Simulation summary

CaAgRhH6 in F-43m, -0.75% uniaxial strain along [001] by DFT (r2SCAN) (remark: without LO-TO splitting) => highest zone-center phonon 1958 cm⁻¹